DFT results

DFT (PBEsol) predicts that Sr2NiO4 [I4/mmm] (spins ferromagnetic) has a length of lattice vector a of 3.783 Å, a c-axis length of 12.27 Å, a theoretical density of 5.636 g/cm^3 and a nearest-neighbor distance averaged over all atoms of 2.066 Å.